DFT results

rev-vdW-DF2//r²SCAN+rVV10 gives W(110), with half a layer of O in threefold hollows (2×1), after adsorbing 14.2 Cl per nm² (1.13 nm² cell) (remark: a rebuilt layer, which a real surface needn't reach; r2SCAN+rVV10 missed its lab check on level shifts) a vacuum level relative to the Fermi level of 5.66 eV and a work function shift with respect to the unmodified surface of 0.39 eV.
RPBE on rescaled r²SCAN geometries gives a freestanding (0001) thin film (t = 3.11 nm) of Pt₂Al₃ (P3̄m1, trigonal) (30 atomic layers, Al termination top and bottom, bulk-truncated d12(Al–Pt) = 0.97 Å) (remark: this method missed its lab check on elements' work functions) a workfunction ϕ of 4.16 eV.
RPBE//r²SCAN+rVV10 gives initially bare Rh(100), after adsorbing 13.9 N per nm² (1.15 nm² cell) (remark: a rebuilt layer, which a real surface needn't reach; r2SCAN+rVV10 missed its lab check on level shifts; r2SCAN+rVV10's magnetism here may be an artefact) a vacuum level relative to the Fermi level of 5.20 eV and a work function shift with respect to the unmodified surface of 0.28 eV.
r²SCAN+rVV10 predicts that initially bare Ru(10-10), after adsorbing 1.1 Br per nm² (0.92 nm² cell) (remark: r2SCAN+rVV10's magnetism here may be an artefact; this method missed its lab check on level shifts) has a vacuum level relative to the Fermi level of 4.98 eV and a work function shift with respect to the unmodified surface of 0.12 eV.